Relaxed structures from a DFT study of C substituting for Si at the coincidence interface of tetragonal MoSi2(110) with N-terminated TiN(111)

They can include metastable forms and reference structures, such as a clean host or a free molecule. Learned potentials proposed many of the starting structures, and made any amorphous part.

A slab (CMo26N36Si51Ti27), relaxed in r2SCAN with the first 30 atoms held:
141
Lattice="9.0347 0 0 4.4959 7.8367 0 0 0 35.65" pbc="T T F"
Ti 1.481 0.875 12.351
Ti 4.508 0.895 12.445
Ti 7.517 0.874 12.396
Ti 2.994 3.488 12.399
Ti 5.972 3.499 12.375
Ti 9.009 3.476 12.351
Ti 4.486 6.066 12.375
Ti 10.533 6.091 12.445
Ti 7.482 6.087 12.453
N 2.892 0.066 13.424
N 4.514 2.606 13.414
N 9.011 5.101 13.424
N 6.029 5.245 13.409
N 12.02 5.245 13.414
N 6.098 0.053 13.511
N 10.524 2.616 13.512
N 0.005 0.003 13.567
N 7.52 2.629 13.567
Mo 9.047 1.76 15.047
Si 2.433 0.372 15.161
Si 6.674 0.386 15.235
Si 2.192 3.023 15.203
Si 6.799 3.035 15.232
Si 9.047 4.551 15.161
Si 4.495 7.013 15.232
Mo 4.515 1.828 15.449
Mo 11.346 5.633 15.449
Mo 6.718 5.645 15.455
Si 4.536 4.381 15.595
Si 8.975 6.952 15.67
C 10.493 7.834 5.053
N 6.014 0.004 6.248
N 4.518 2.603 6.522
N 7.486 2.603 6.52
N 10.519 2.613 6.506
N 5.996 5.227 6.485
N 12.02 5.25 6.522
N 9.007 5.25 6.52
N 7.515 7.826 6.519
N 13.497 7.824 6.52
Ti 2.989 1.742 7.263
Ti 9.013 1.741 7.253
Ti 4.499 4.359 7.258
Ti 7.495 4.359 7.254
Ti 10.512 4.352 7.263
Ti 5.99 6.958 7.254
Ti 5.999 1.886 7.412
Ti 8.88 6.897 7.409
Ti 12.135 6.891 7.412
N 6.001 3.482 8.732
N 4.486 6.099 8.732
N 7.512 6.104 8.735
N 1.498 0.876 8.78
N 4.526 0.857 8.756
N 7.495 0.862 8.758
N 2.988 3.484 8.776
N 9.019 3.49 8.78
N 10.509 6.126 8.756
Ti 3.01 0.03 9.936
Ti 6.018 0.006 9.925
Ti 9.025 0.033 9.931
Ti 4.485 2.607 9.939
Ti 7.537 2.601 9.931
Ti 10.528 2.619 9.885
Ti 6.008 5.233 9.893
Ti 9.038 5.221 9.936
Ti 12.007 5.219 9.939
N 2.993 1.748 11.135
N 6.011 1.748 11.141
N 9.016 1.743 11.14
N 7.504 4.362 11.121
N 10.519 4.352 11.135
N 5.997 6.964 11.121
N 12.021 6.971 11.141
N 4.5 4.36 11.152
N 9.008 6.971 11.155
Si 10.126 2.386 17.499
Si 3.378 1.129 17.615
Si 7.935 1.117 17.559
Si 5.643 2.396 17.617
Mo 7.901 3.699 17.587
Si 10.174 4.994 17.615
Si 12.4 6.329 17.617
Mo 5.619 7.639 17.588
Mo 3.367 3.704 17.667
Si 5.654 5.029 17.67
Si 7.863 6.308 17.71
Mo 10.166 7.642 17.656
Si 2.241 0.445 19.869
Si 6.776 0.445 19.889
Mo 4.518 1.745 19.888
Mo 9.035 1.754 19.866
Si 2.258 3.061 19.884
Si 6.791 3.065 19.861
Si 9.014 4.349 19.869
Si 4.484 4.351 19.889
Mo 6.761 5.669 19.891
Mo 11.275 5.676 19.888
Si 4.516 6.992 19.861
Si 9.036 6.987 19.899
Si 3.396 1.108 22.141
Si 7.92 1.108 22.119
Si 5.633 2.404 22.14
Si 10.153 2.401 22.147
Mo 3.382 3.713 22.144
Mo 7.896 3.715 22.136
Si 10.164 5.02 22.141
Si 12.402 6.316 22.14
Mo 5.63 7.626 22.136
Mo 10.146 7.63 22.144
Si 5.643 5.022 22.166
Si 7.874 6.314 22.168
Si 2.256 0.438 24.427
Si 6.776 0.445 24.391
Mo 4.508 1.764 24.391
Mo 9.033 1.753 24.365
Si 2.269 3.068 24.441
Si 6.775 3.071 24.399
Si 9.016 4.365 24.427
Mo 6.765 5.671 24.433
Mo 11.287 5.659 24.39
Si 4.514 6.975 24.398
Si 9.034 6.986 24.4
Si 4.503 4.362 24.463
Mo 10.172 7.646 26.529
Si 7.888 1.089 26.644
Si 5.658 2.423 26.625
Si 10.092 2.363 26.574
Mo 7.899 3.703 26.608
Si 12.431 6.33 26.624
Mo 5.622 7.633 26.605
Si 3.528 1.051 26.675
Mo 3.38 3.713 26.708
Si 10.182 5.166 26.671
Si 7.913 6.338 26.744
Si 5.621 5.011 26.942
Mo 2.189 1.576 28.625
Mo 9.962 3.747 28.619
Si 7.637 4.864 28.818
Si 6.489 6.838 28.818
Si 3.348 3.7 29.144

A slab (CMo26N36Si51Ti27, net moment 0.1 μB), relaxed in r2SCAN with the first 30 atoms held:
141
Lattice="9.0347 0 0 4.4959 7.8367 0 0 0 35.65" pbc="T T F"
Ti 1.481 0.875 12.351
Ti 4.508 0.895 12.445
Ti 7.517 0.874 12.396
Ti 2.994 3.488 12.399
Ti 5.972 3.499 12.375
Ti 9.009 3.476 12.351
Ti 4.486 6.066 12.375
Ti 10.533 6.091 12.445
Ti 7.482 6.087 12.453
N 2.892 0.066 13.424
N 4.514 2.606 13.414
N 9.011 5.101 13.424
N 6.029 5.245 13.409
N 12.02 5.245 13.414
N 6.098 0.053 13.511
N 10.524 2.616 13.512
N 0.005 0.003 13.567
N 7.52 2.629 13.567
Mo 9.047 1.76 15.047
Si 2.433 0.372 15.161
Si 6.674 0.386 15.235
Si 2.192 3.023 15.203
Si 6.799 3.035 15.232
Si 9.047 4.551 15.161
Si 4.495 7.013 15.232
Mo 4.515 1.828 15.449
Mo 11.346 5.633 15.449
Mo 6.718 5.645 15.455
Si 4.536 4.381 15.595
Si 8.975 6.952 15.67
C 3.864 6.483 5.932
N 3.207 5.454 6.153
N 4.406 7.576 6.173
N 4.508 2.631 6.507
N 7.548 2.574 6.471
N 10.518 2.612 6.484
N 6.042 5.206 6.536
N 9.063 5.209 6.478
N 7.482 7.822 6.507
N 10.532 7.824 6.573
Ti 3.006 1.733 7.269
Ti 6.011 1.74 7.271
Ti 9.02 1.79 7.279
Ti 7.554 4.325 7.258
Ti 10.457 4.305 7.326
Ti 9.006 6.954 7.263
Ti 4.619 4.276 7.393
Ti 6.128 6.89 7.406
Ti 11.857 7.053 7.694
N 1.481 0.849 8.724
N 7.525 0.892 8.748
N 3.003 3.514 8.713
N 6.011 3.48 8.726
N 9.047 3.466 8.664
N 4.485 6.1 8.749
N 7.522 6.096 8.731
N 4.5 0.874 8.78
N 10.495 6.082 8.755
Ti 3.023 0.022 9.928
Ti 1.521 2.597 9.904
Ti 4.493 2.609 9.927
Ti 7.517 2.579 9.887
Ti 5.987 5.24 9.949
Ti 9.039 5.265 9.901
Ti 4.517 7.828 9.948
Ti 6.005 0.01 9.979
Ti 3.025 5.205 9.957
N 3 1.744 11.134
N 9.015 1.749 11.128
N 10.511 4.349 11.121
N 7.521 4.351 11.113
N 6.011 6.97 11.133
N 6.019 1.756 11.152
N 4.502 4.343 11.162
N 9.002 6.966 11.169
N 12.02 6.976 11.154
Si 10.126 2.385 17.5
Si 3.378 1.129 17.615
Si 7.935 1.116 17.556
Si 5.644 2.396 17.616
Mo 7.901 3.698 17.589
Si 10.174 4.994 17.615
Si 12.401 6.329 17.616
Mo 5.619 7.64 17.587
Mo 3.367 3.703 17.667
Si 5.655 5.029 17.67
Si 7.864 6.307 17.71
Mo 10.166 7.641 17.658
Si 2.242 0.444 19.868
Si 6.776 0.445 19.888
Mo 4.518 1.745 19.888
Mo 9.035 1.753 19.866
Si 2.258 3.061 19.884
Si 6.791 3.065 19.861
Si 9.015 4.349 19.868
Si 4.484 4.351 19.889
Mo 6.761 5.669 19.892
Mo 11.276 5.676 19.888
Si 4.517 6.991 19.86
Si 9.036 6.987 19.899
Si 3.396 1.108 22.141
Si 7.92 1.108 22.119
Si 5.633 2.404 22.14
Si 10.153 2.401 22.146
Mo 3.383 3.712 22.145
Mo 7.896 3.715 22.136
Si 10.164 5.02 22.14
Si 12.402 6.316 22.139
Mo 5.631 7.626 22.136
Mo 10.146 7.63 22.144
Si 5.643 5.022 22.166
Si 7.874 6.314 22.167
Si 2.257 0.438 24.427
Si 6.776 0.445 24.391
Mo 4.508 1.764 24.391
Mo 9.033 1.753 24.365
Si 2.269 3.068 24.44
Si 6.775 3.071 24.399
Si 9.016 4.365 24.426
Mo 6.765 5.671 24.433
Mo 11.287 5.659 24.39
Si 4.514 6.975 24.398
Si 9.034 6.986 24.4
Si 4.503 4.362 24.463
Mo 10.173 7.646 26.53
Si 7.889 1.088 26.643
Si 5.659 2.423 26.625
Si 10.094 2.362 26.572
Mo 7.9 3.703 26.608
Si 12.432 6.33 26.624
Mo 5.622 7.632 26.603
Si 3.528 1.051 26.677
Mo 3.379 3.713 26.709
Si 10.182 5.167 26.669
Si 7.912 6.339 26.745
Si 5.621 5.011 26.941
Mo 2.186 1.579 28.626
Mo 9.958 3.749 28.615
Si 7.635 4.866 28.818
Si 6.487 6.84 28.818
Si 3.344 3.702 29.145

A slab (CMo26N36Si51Ti27, net moment 0.1 μB), relaxed in r2SCAN with the first 30 atoms held:
141
Lattice="9.0347 0 0 4.4959 7.8367 0 0 0 35.65" pbc="T T F"
Ti 1.481 0.875 12.351
Ti 4.508 0.895 12.445
Ti 7.517 0.874 12.396
Ti 2.994 3.488 12.399
Ti 5.972 3.499 12.375
Ti 9.009 3.476 12.351
Ti 4.486 6.066 12.375
Ti 10.533 6.091 12.445
Ti 7.482 6.087 12.453
N 2.892 0.066 13.424
N 4.514 2.606 13.414
N 9.011 5.101 13.424
N 6.029 5.245 13.409
N 12.02 5.245 13.414
N 6.098 0.053 13.511
N 10.524 2.616 13.512
N 0.005 0.003 13.567
N 7.52 2.629 13.567
Mo 9.047 1.76 15.047
Si 2.433 0.372 15.161
Si 6.674 0.386 15.235
Si 2.192 3.023 15.203
Si 6.799 3.035 15.232
Si 9.047 4.551 15.161
Si 4.495 7.013 15.232
Mo 4.515 1.828 15.449
Mo 11.346 5.633 15.449
Mo 6.718 5.645 15.455
Si 4.536 4.381 15.595
Si 8.975 6.952 15.67
C 6.866 1.215 5.937
N 6.194 0.2 6.179
N 7.422 2.303 6.156
N 10.505 2.596 6.504
N 6.037 5.189 6.481
N 9.006 5.23 6.487
N 12.025 5.246 6.512
N 4.519 7.815 6.536
N 7.55 7.826 6.476
N 4.522 2.6 6.578
Ti 2.994 1.732 7.268
Ti 10.53 4.342 7.274
Ti 4.504 4.359 7.268
Ti 7.517 4.435 7.329
Ti 6.038 6.943 7.257
Ti 8.962 6.928 7.3
Ti 9.142 1.664 7.38
Ti 12.142 6.876 7.422
Ti 5.846 1.842 7.697
N 1.508 0.868 8.728
N 8.997 3.47 8.72
N 4.502 6.087 8.726
N 7.538 6.083 8.665
N 10.518 6.132 8.722
N 4.493 0.855 8.754
N 7.506 0.877 8.758
N 2.98 3.492 8.773
N 6.009 3.509 8.75
Ti 3.035 0.02 9.897
Ti 10.527 2.632 9.913
Ti 5.998 5.202 9.893
Ti 9.059 5.221 9.917
Ti 12.016 5.217 9.931
Ti 9.011 0.021 9.954
Ti 4.485 2.632 9.973
Ti 7.552 2.596 9.95
Ti 10.543 7.822 9.976
N 2.989 1.73 11.138
N 9.026 1.739 11.146
N 7.515 4.366 11.117
N 10.522 4.354 11.137
N 6.01 6.967 11.114
N 9.013 6.965 11.147
N 6.014 1.745 11.154
N 4.5 4.37 11.165
N 12.025 6.963 11.151
Si 10.126 2.385 17.501
Si 3.378 1.129 17.615
Si 7.935 1.117 17.557
Si 5.643 2.397 17.616
Mo 7.901 3.699 17.586
Si 10.174 4.995 17.614
Si 12.4 6.33 17.616
Mo 5.619 7.639 17.588
Mo 3.366 3.704 17.666
Si 5.654 5.028 17.67
Si 7.862 6.308 17.709
Mo 10.166 7.642 17.656
Si 2.241 0.445 19.868
Si 6.775 0.446 19.888
Mo 4.517 1.745 19.888
Mo 9.034 1.754 19.865
Si 2.258 3.062 19.884
Si 6.79 3.065 19.861
Si 9.014 4.35 19.868
Si 4.484 4.351 19.889
Mo 6.76 5.669 19.891
Mo 11.275 5.677 19.887
Si 4.516 6.992 19.861
Si 9.036 6.987 19.899
Si 3.395 1.108 22.141
Si 7.919 1.108 22.119
Si 5.632 2.404 22.14
Si 10.152 2.401 22.147
Mo 3.382 3.713 22.144
Mo 7.895 3.715 22.136
Si 10.164 5.021 22.14
Si 12.401 6.316 22.139
Mo 5.63 7.627 22.136
Mo 10.145 7.63 22.144
Si 5.643 5.022 22.166
Si 7.873 6.314 22.167
Si 2.256 0.438 24.427
Si 6.775 0.445 24.391
Mo 4.508 1.764 24.391
Mo 9.033 1.754 24.365
Si 2.268 3.068 24.44
Si 6.774 3.071 24.399
Si 9.015 4.365 24.427
Mo 6.764 5.671 24.433
Mo 11.287 5.659 24.389
Si 4.514 6.975 24.397
Si 9.034 6.987 24.4
Si 4.503 4.362 24.462
Mo 10.172 7.646 26.529
Si 7.888 1.089 26.643
Si 5.658 2.423 26.625
Si 10.093 2.363 26.573
Mo 7.899 3.703 26.607
Si 12.431 6.33 26.624
Mo 5.621 7.633 26.603
Si 3.527 1.051 26.677
Mo 3.379 3.713 26.708
Si 10.181 5.167 26.669
Si 7.912 6.339 26.744
Si 5.62 5.011 26.941
Mo 2.186 1.58 28.628
Mo 9.96 3.751 28.617
Si 7.635 4.867 28.817
Si 6.488 6.84 28.817
Si 3.346 3.702 29.144
